Simulation summary

At the HSE06 level, Bi2Fr2Ga2O (C2/m, monoclinic) shows an average distance from the Bi site to its 3 nearest neighbors of 2.843 angstrom.
At the rVV10 level, bismuth sulphide (C2/c, monoclinic) shows an average distance from the Bi site to its 3 nearest neighbors of 2.833 angstrom.